[HSE06] wurtzite BeO (space group P63mc), Ti on Be's site (remark: less sure for a partly filled d or f shell; the host's gap may be too narrow; this method missed its lab check): (4-/1-) transition level above the valence band = 9.00 eV, (4-/1-) transition level below the conduction band = 0.56 eV